{"compound": "Ir (001) deposited on YF3 (010)", "method": "r2SCAN+rVV10 with HSE06 band edges", "electron injection barrier [eV]": 4.38}
{"compound": "ZrS2 monolayer contacted by Ir (111)", "method": "r2SCAN+rVV10 with HSE06 band edges", "remark": "the sheet didn't stay whole; this method failed a lab check: a barrier's change between two contacts, against spectra", "electron injection barrier [eV]": 0.756, "hole injection barrier [eV]": 1.23}
{"compound": "ScSi/Si (001) interface, with Te segregation", "method": "r2SCAN with HSE06 band edges", "remark": "this method failed its lab check", "electron injection barrier [eV]": 0.27, "hole injection barrier [eV]": 0.85}
{"compound": "VB/diamond (001) interface", "method": "r2SCAN with HSE06 band edges", "remark": "this method failed its lab check", "electron injection barrier [eV]": 4.07, "hole injection barrier [eV]": 1.23}